Calculated properties

formula & symmetry & case & theory & remark & result \\
\hline
alpha-quartz silica & P3$_2$21, trigonal & pair made of the potassium interstitial and hafnium at the silicon position (K$_{\mathrm{i}}$–Hf$_{\mathrm{Si}}$), most stable configuration of each charge state & DD-r2SCAN & depends on the cell's size; not checked against measurements & lowest of the three principal elastic dipole components, charge +1, Fermi level pinned to the VBM (positive = lattice dilation) 3.8 eV; intermediate principal component of the defect elastic dipole in charge state +1, Fermi energy at the valence-band maximum, positive for a defect that expands the host 10.6 eV; elastic dipole tensor, max. principal value (q = +1, E$_F$ at VBM, > 0 for expansion) 20.0 eV \\
reaction Ru(dmpd)2* + O* → Ru(CH3C(CH)CHC(CH2)CH3)(dmpd)* + OH* on Ru(0001) precovered with 5.0 O per nm² & - & 1.59 nm² cell, dmpd: 2,4-dimethylpentadienyl & rev-vdW-DF2 & this method missed its lab check on clean surfaces' barriers; the clean surface's cell may differ in width & change in apparent activation energy relative to the clean surface, both measured from the gas phase 0.40 eV \\
fluorinated monoclinic HfO$_2$(-111) with a surface F density of 18.3 × 10¹⁴ cm⁻² & - & C atom (bonded to H, N and 2 C; one of 2 alike) of intact adsorbed SiH3(NiPr2), surface concentration Γ = 0.76 nm⁻² & PBEsol ΔSCF on r2SCAN+rVV10 geometries & not checked against measurements; the surface is metastable, as it has a lower form; a bond of the surface opens & core-level C 1s binding-energy shift (relative to C bonded to H, N and 2 C in gaseous SiH3(NiPr2)) -0.01 eV \\
bare (010) surface of NiSi (space group Pnma, b < a and b < c) & - & surface Ni atom (bonded to 4 Si, and to Cl of the adsorbate; 0.1 Å above the adsorbate-free surface's top heavy atom) beside intact adsorbed SiCl2, surface concentration Γ = 0.89 nm⁻² & r2SCAN ΔSCF on r2SCAN+rVV10 geometries & its lab check passed, but had no case like this; the thin slab distorts; the surface is metastable, as it has a lower form; at best metastable, as a reacted form is lower & binding energy offset of the nickel 2p3/2 photoemission peak from the substrate's own peak -0.91 eV; initial-state component of the Ni 2p3/2 binding energy shift with respect to the substrate line -0.91 eV; final-state (screening) contribution to the Ni 2p3/2 binding energy shift from the substrate line 0.00 eV \\
gas-phase oxidative addition TaHCp2 + CH4 → TaH2(CH3)Cp2 & - & - & transition-state theory with Eckart tunneling on PBE0-D3(BJ)//ωB97X-D3(BJ) & the same calculation in ωB97M-V missed its lab check on rates; needs a change of spin, so may be far slower; may be far slower at low pressure; strong spin-orbit coupling is left out & log10 of the high-pressure rate constant k$_∞$ (cm³ molecule⁻¹ s⁻¹) on the singlet potential energy surface at T = 100 °C -17.8; log10 of the high-pressure rate constant k$_∞$ (cm³ molecule⁻¹ s⁻¹) on the singlet potential energy surface at T = 200 °C -17.0; log10 of the high-pressure rate constant k$_∞$ (cm³ molecule⁻¹ s⁻¹) on the singlet potential energy surface at T = 300 °C -16.5; log10 of the high-pressure rate constant k$_∞$ (cm³ molecule⁻¹ s⁻¹) on the singlet potential energy surface at T = 400 °C -16.0 \\
In-Ga-Zn oxide (amorphous, 10:1:1 metal atomic ratio) & - & In atom (bonded to 5 O; 2.87 Å from the defect) at interstitial H (charge +1; as a hydroxyl; nearest metals In at 2.8 Å, Zn at 2.8 Å, In at 2.9 Å, Ga at 3.4 Å and In at 3.7 Å) & DFT-r2SCAN & such values missed their lab check, which had only other elements; a learned potential made the glass; includes a lasting rearrangement of the glass & C_Q(¹¹⁵In) -270 MHz; quadrupolar asymmetry parameter η$_Q$ 0.32 \\
GaN(10-10) surface passivated with one fluorine atom on every top-layer gallium and one hydrogen atom on every top-layer nitrogen & - & etch step *GaF + *NH + HCl(g) → *GaF-Cl + *NH-H (HCl splitting its H-Cl bond over GaF and NH), 0.99 nm² surface cell & r2SCAN+rVV10 & - & change in the slab's outward dipole per simulation cell from the unreacted surface to the products before desorption -0.09 e Å \\
added Na atom in a-Mo$_2$C & - & starting positions at the largest voids, after relaxation, mean over sites & RPBE on r2SCAN geometries & not checked against measurements; a learned potential made the glass & dissolution energy relative to bulk Na 3.00 eV \\
adsorbed SiH$_3$N(CH$_3$)$_2$ on the mixed Co/Si-terminated (100) surface of CoSi with an ethylcyclopentadienyl (EtCp) precoverage of 1.9 per nm² & - & surface cell area 1.56 nm² & optB88-vdW//rev-vdW-DF2 & the same calculation in rev-vdW-DF2 missed its lab check on clean surfaces; an adsorbed state may be short-lived; it may split as it lands & adsorption energy (negative values indicate binding) -1.41 eV \\
amorphous ternary oxide containing gallium and zinc in a mole ratio of 1 to 2 & - & O atom (bonded to 1 Ga and 3 Zn; 3.32 Å from the defect) at an O vacancy holding one H (charge -1; as H on metal; the missing O was bonded to 1 Ga and 3 Zn; nearest metals Ga at 1.7 Å, Zn at 1.9 Å, Zn at 2.1 Å, Zn at 2.3 Å and Ga at 3.5 Å) & DFT-r2SCAN & such values missed their lab check; a learned potential made the glass; metals trap two of the electrons, and in HSE06 such forms are almost never as stable as charge +1 & NQCC C_Q for ¹⁷O 2.65 MHz; quadrupolar asymmetry parameter η$_Q$ 0.77 \\
reaction Al(CH3)2(Cp)* → Al(CH3)2* + (Cp)* on Al/Cu-terminated θ-CuAl2(101) & - & - & rev-vdW-DF2 & this method puts whole depositions too far uphill & ΔE$_{rxn}$ (species adsorbed separately) -0.06 eV \\
zinc-blende InP & F-43m & C on P's site next to Si on In's site, charge 0, C3v symmetry, local vibrational mode: the 3rd highest of 6 found about its light atoms, 2-fold degenerate & RPBE at r2SCAN's lattice & further local modes may be missing & ω$_{harm}$ (64-site cell, 1 k-point) 370 cm^-1 \\